When the gas-phase reaction CH2NH → HCN + H2 is calculated with RPBE//PBE0-D3(BJ) (remark: the same calculation in ωB97M-V missed its lab check on main-group barriers), the enthalpy barrier at 298 K for one step is 366.7 kJ mol⁻¹.